Computed values

GaAs (F-43m), ordered alloy with Cd on 1 of 8 Ga sites, neutral Ga7CdAs8 cell of symmetry F-43m, in shear on (111) along [11-2], other stresses relaxed
functional: r²SCAN
strain along the plane normal under 42% shear: -1.7 %
strain along the plane normal under 45.5% shear: -2.0 %